r2SCAN meta-GGA run on Fe5GaIn2 in P4/mmm, no. 123 finished: total magnetic moment per atom = 1.64 μB per atom